Computed values

Calculations on trigonal CrTi2N3 in No. 164 (strained +6.75% in shear between [1-100] and [0001]) with DFT (LDA) yield a net spin moment of 0.35 μ_B/atom. With revPBE, we obtain for WMoMnB2 in Cmmm a net spin moment of 0.43 μ_B/atom.